First-principles data

| Crystal | Symmetry | Case | Functional | Remark | Result |
|---|---|---|---|---|---|
| ordered Hf0.5Zr0.5O2 | Pc | C_O–La_Zr complex, polar orthorhombic phase, Hf and Zr in alternate (001) planes, charge +1, on the O site with 2 Hf at 2.13 to 2.25 Å and 2 Zr at 2.13 to 2.26 Å, atom: O with 1 C at 1.52 Å, 2 Hf at 2.16 to 2.33 Å and 2 Zr at 2.32 to 2.80 Å, 1.5 Å from the defect | HSE06 ΔSCF on r2SCAN geometries | such values missed their lab check | O 1s binding energy shift with respect to the corresponding site in the pristine bulk 1.58 eV; O 1s binding energy minus its site-averaged value in the defect-free lattice 1.82 eV |
| zincblende ZnS | - | point defect Si_i | DD-RSH-CAM | a lower state may be missing; this method missed its lab check | acceptor ionization energy (0/-1) 3.36 eV; E_c − ε(0/-1) 0.74 eV |
| ferroelectric orthorhombic HfO2 | - | Ti_Hf–V_O complex, charge -1, spin 1/2, on the O site with 4 Hf at a mean 2.18 Å, about C1 symmetry, nucleus: Hf with 6 O at 2.04 to 2.21 Å, 3.35 Å from the atom with the most spin | DD-PBE0 on HSE06 geometries | hardly checked against measurements for such a metal; the electron may be partly the host's own; the isotropic part lacks core polarization | ¹⁷⁷Hf Fermi contact hyperfine interaction -3.52 MHz; ¹⁷⁷Hf anisotropic hyperfine parameter b (A∥ = a + 2b) 0.83 MHz |
| Ru | P63/mmc | defect pair of copper and off-center chlorine, each replacing one ruthenium atom,, 96-site supercell, 3.50 Å apart, on lattice sites 3.79 Å apart, sharing 2 host neighbours, Cl beside 3 Ru | r²SCAN | this method missed its lab check on indium's pairs in Cu and Ag; may include binding to the vacancy beside Cl | E_bind (> 0 attractive, < 0 repulsive) 0.021 eV |
| bcc Mo(110) / ThSi2-type LaSi2(100) junction | - | listed from the bottom up, matched at 26:3 surface cells, strained by up to 1.4%, each crystal's close-packed rows turned from the last one's by 7° | r2SCAN + Landauer transport | this method missed its lab check on sharp joins of pure metals; an idealized interface; a layer is distorted or partly rebuilt; a lower structure may exist | specific resistance 2.66 fΩ m²; mean electron reflection probability for incidence from the lower Mo 78.7 %; R̄ for electrons incident from the upper LaSi2 54.9 %; area-normalised Landauer conductance, G/A 0.2507 ×10¹⁵ S/m² |
| (001)-oriented monoclinic ZrO2 after surface hydroxylation (7.5 × 10¹⁴ OH/cm² in bridging sites) | - | C atom (in C4H10Al; bonded to 3 H and C; one of 2 alike) of the adsorbed product of the step O-H* + AlEt3 → O-AlEt2* + C2H6, coverage 0.93 per nm² | r2SCAN ΔSCF on r2SCAN+rVV10 geometries | not checked against measurements; the product may have lower forms | E_B(C 1s) − E_B(C 1s of C bonded to 3 H and C in gaseous AlEt3) -1.17 eV; initial-state contribution to the C 1s core-level shift relative to C bonded to 3 H and C in gaseous AlEt3 -0.17 eV; final-state part of the C 1s XPS binding-energy shift relative to C bonded to 3 H and C in isolated AlEt3 -1.00 eV |
| Ge on Zr's site in amorphous Zr41Si11N48 | - | mean over sites | r²SCAN | not checked against measurements; a learned potential made the glass; other atoms move most in some hops; sites were chosen for an easy hop of the host's atom | vacancy-mediated migration barrier into an adjacent Zr vacancy 1.15 eV |
| MgO | Fm-3m | N_O–Ti_Mg complex, charge 0, spin 1/2, about C4v symmetry, nucleus: Ti with 1 N at 1.89 Å and 5 O at 2.13 to 2.20 Å, part of the defect and with the most spin | PBEsol on HSE06 geometries | not checked against measurements | ⁴⁷Ti QCC -0.55 MHz |
| CHOH adsorbed on Rh(211) precovered with 1.7 acac per nm² | - | 1.78 nm² cell, acac: acetylacetonate | rev-vdW-DF2 | - | Bader net charge Q_ads -0.11 e; work-function difference between the surface with and without the adsorbate 0.02 eV; largest harmonic frequency of the adsorbed species 3188 1/cm |
| elementary step CH3CH(CH3)OH* → CH3CH(CH3)O* + H* on Cl-covered Ir(111) with 7.8 preadsorbed Cl atoms per nm² | - | 1.03 nm² cell | harmonic transition-state theory on rev-vdW-DF2 | this method missed its lab check on clean surfaces' barriers; the layer rearranges into a higher form than its reference, and a lower one may exist; the barrier may be too high, as the path starts above the reactants' lowest state; the search may have missed a lower arrangement of the layer; may be too fast, as any rise to the separated fragments isn't counted | log10(k_f/s⁻¹) at 200 °C 0.9; log10(k_f/s⁻¹) at 300 °C 3.0; log10(k_f/s⁻¹) at 400 °C 4.5 |
| OsAl | Pm-3m | point defect Pd_Al | PBEsol on r2SCAN geometries | not checked against measurements | defect formation energy of dissolved Pd, chemical potentials fixed by bulk Pd and bulk Al 1.96 eV |
| HNMe2 adsorbed on GaN(10-10), with one NH2 on each top Ga and one H on each top N | - | coverage 1.01 per nm², intact | HSE06-D3//r2SCAN+rVV10 | not checked against measurements | E_ads (negative for stable adsorption) -0.59 eV |
| acid hydrolysis of the Si–O bond in the SiO2 cluster model SiF3-OSi(OH)3 by aqueous H3O⁺ | - | 1 further explicit water, etchant at 1 mol/L, an alternative to the lowest path found, associative path | ωB97M-V/C-PCM//B3LYP-D4 | this method missed its lab check; with so few waters the barrier may be far off | Gibbs free energy barrier at 25 °C (largest rise from the reactants or any preceding minimum) 100.8 kJ mol⁻¹ |
| tetragonal perovskite PbTiO3 | - | point defect Ag_Ti | HSE06 | this charge state isn't settled | nearest-neighbour distance d_NN of Ag (neighbour: O), charge +3 1.95 angstrom; Δr(Ag) from the lattice site, q = +3 0.28 angstrom; nearest-neighbour distance d_NN of Ag (neighbour: O), charge +1 1.99 angstrom; Δr(Ag) from the lattice site, q = +1 0.24 angstrom; nearest-neighbour distance d_NN of Ag (neighbour: O), charge -1 1.98 angstrom; Δr(Ag) from the lattice site, q = -1 0.21 angstrom |
| CHCCCH on Al/Ru-terminated RuAl(110) | - | - | detailed balance with unit sticking on rev-vdW-DF2 | this method missed its lab check on binding energies | lg(k_des/s⁻¹) at T = 200 °C -25.5; lg(k_des/s⁻¹) at T = 300 °C -17.8; lg(k_des/s⁻¹) at T = 400 °C -12.5 |
| amorphous In-Ga-Zn oxide (In:Ga:Zn = 5:1:6) | - | Ga atom (neighbours O at 1.81, 1.89 and 1.89 Å; H at 1.62 Å; nearest metal In at 3.04 Å; 1.62 Å from the defect) at an O vacancy holding one H (charge 0; as H on metal; the missing O was bonded to 1 In, 1 Ga and 1 Zn; nearest metals Ga at 2.0 Å, In at 2.1 Å, Zn at 2.5 Å, Zn at 3.3 Å and Zn at 3.7 Å) | r²SCAN | a learned potential made the glass; it may ionize in a larger cell; this form is never the stable one in HSE06 | s contribution to the local spin moment in the PAW sphere 0.009 electrons; p-orbital spin population in the atom's PAW sphere 0.017 electrons; on-site d spin population (PAW sphere) 0.003 electrons |
| zircon (ZrSiO4) | - | V_O–H_i complex, charge +1 | r²SCAN | such values missed their lab check; the H fills the vacancy; the frozen core may make Si's shifts 10 to 20% too large | initial-state Si 2p BE shift vs. pristine bulk (one atom, 1.6 Å from defect center) 0.53 eV; initial-state Si 2p BE shift vs. pristine bulk (one atom, 3.2 Å from defect center) 0.31 eV; initial-state Si 2p BE shift vs. pristine bulk (one atom, 4.0 Å from defect center) 0.43 eV |
| amorphous InGaZnO4 with 6.9 OH per nm² | - | C atom (in C6H16N2Zr; bonded to 2 H, N and C; one of 2 alike) of the adsorbed product of the step O-H* + O-Zr(NEtMe)3* → (O)2Zr(NEtMe)2* + HNEtMe (earlier: Zr(NEtMe)4 binds at O-H and loses NEtMe as HNEtMe), coverage 0.86 per nm² | r2SCAN+rVV10 | one small patch, and a learned potential made the glass; the surface is metastable, as it has a lower form; the product may have lower forms | length of the C–H bond 1.10 angstrom; length of the C–N bond 1.45 angstrom; C–C bond length 1.53 angstrom; perpendicular height above the outermost heavy atom of the adsorbate-free substrate 2.1 angstrom |
| the gas-phase ligand exchange GaH(C2H5)2 + AlH3 → GaH2(C2H5) + AlH2(C2H5) | - | - | collision-limit rate theory on CCSD(T)//ωB97X-D3(BJ) | not checked against measurements; no saddle was found, and the real rate may be far lower | log10 k_∞ at 100 °C (upper limit, k_∞ in cm³ molecule⁻¹ s⁻¹) -9.4; log10 k_∞ at 200 °C (upper limit, k_∞ in cm³ molecule⁻¹ s⁻¹) -9.3; log10 k_∞ at 300 °C (upper limit, k_∞ in cm³ molecule⁻¹ s⁻¹) -9.3; log10 k_∞ at 400 °C (upper limit, k_∞ in cm³ molecule⁻¹ s⁻¹) -9.2 |
| the reaction Co(CH3C(O)CC(CH3)O)(acac)* → Co(acac)* + CH3C(O)CC(CH3)O* on Co/Si-terminated CoSi2(110) | - | acac: acetylacetonate | harmonic transition-state theory on optB88-vdW//rev-vdW-DF2 | the same calculation in rev-vdW-DF2 missed its lab check on barriers; the barrier may be too low, as DFT didn't follow the whole path; the barrier may be far too high, as the path may not begin at the reactant's lowest pose | log10(k_f/s⁻¹) at 200 °C 6.7; log10(k_f/s⁻¹) at 300 °C 7.7; log10(k_f/s⁻¹) at 400 °C 8.3 |
| amorphous InZnO_x (In/Zn = 2/1) | - | O atom (bonded to 3 In; 3.11 Å from the defect) at an O vacancy holding one H (charge +1; as H on metal; the missing O was bonded to 3 In and 1 Zn; nearest metals In at 2.1 Å, In at 2.2 Å, In at 2.5 Å, Zn at 2.7 Å and In at 3.6 Å) | r²SCAN | such values missed their lab check; a learned potential made the glass; includes a lasting rearrangement of the glass | ¹⁷O quadrupole coupling constant (C_Q) 4.12 MHz; η (EFG) 0.41 |
| gas-phase abstraction MoH2(EtCp)2 + H → MoH2(cyclo[C(CHCH3)CHCHCHCH])(EtCp) + H2 | - | - | PW6B95-D3(BJ)//ωB97X-D3(BJ) | the same calculation in ωB97M-V missed its lab check on activation energies | doublet TS enthalpy relative to isolated reactants (T = 298 K) 15.1 kJ mol⁻¹ |
| amorphous In-Ga-Zn-O (In:Ga:Zn = 1:4:1) | - | O atom (bonded to 1 In and 3 Ga; 3.68 Å from the defect) at interstitial H (charge +1; as a hydroxyl; nearest metals Ga at 2.4 Å, In at 2.8 Å, Ga at 2.8 Å, Ga at 3.0 Å and In at 3.1 Å) | r²SCAN | such values missed their lab check; a learned potential made the glass | ¹⁷O quadrupole coupling constant (C_Q) 3.24 MHz; η (EFG) 0.78 |
| initially clean Si(100)-p(2×2) with buckled dimers after adsorption of 3.4 S atoms per nm² | - | removal of one surface atom as SiS(g), 1.18 nm² cell | RPBE//r2SCAN+rVV10 | not checked against measurements; a rebuilt layer, which a real surface needn't reach; an upper bound | minimum removal energy over the sites sampled, any ligands coming from the surface 3.22 eV |